compound  symmetry  system  method  result
W2Sc2C3  P-1  -  HSE06  electronic DOS in a window of about ±0.4 eV centered on the Fermi energy 0.252 states/eV per atom
antifluorite Mg2C  -  -  r²SCAN+rVV10  calculated maximum bandgap in the neighbourhood of the Fermi energy 1.082 eV; calculated HOMO-LUMO gap 1.082 eV
Co4Hf6SiGe5  Cm  -  HSE06  calculated VBM–CBM gap 0.0 eV
Sc3PTe  P-1  -  PBEsol  electronic DOS in a window of about ±0.4 eV centered on the Fermi energy 0.814 states/eV per atom
ZrSHBr  R3m  -  rev-vdW-DF2  CBM effective mass 0.84 m_e
Sc2HfIn3  P4/mmm  -  MACE-MPA-0 (machine-learned potential)  softest optical mode frequency at q = 0 (negative if unstable) 58.95 1/cm
InZnLaCa  F-43m  -  r²SCAN  calculated VBM–CBM gap 0.0 eV
PbLi2GeCl6  R3  point defect Ga_Ge, site fraction 1/4  r²SCAN  cell parameter a 6.860 Å; cell parameter along the c axis 18.21 Å; avg. dopant–NN distance (3 neighbors) 2.365 Å; volume change per atom -0.403 %
Pt2CoGe4(110) surface  C2/m  film thickness 9.5 Å  HSE06  work function Φ 4.6 eV
Mo6NbTa5(001) surface  Immm  film thickness 20.3 Å  vdW-DF3-opt2  work function Φ 4.8 eV
Ga4Mg6Ba  P-6m2  point defect Vac_Ga^{0} (8-fold site), cell size N_atoms = 33  HSE12s  electronic DOS in a window of about ±0.4 eV centered on the Fermi energy 0.291 states/eV per atom
AlPtLu(001) surface  Pnma  film thickness 11.5 Å  r²SCAN  average nearest-neighbor distance ⟨d_NN⟩ 2.618 Å; separation of the film's two opposite outermost atomic planes 10.24 Å; minimum interatomic distance 2.529 Å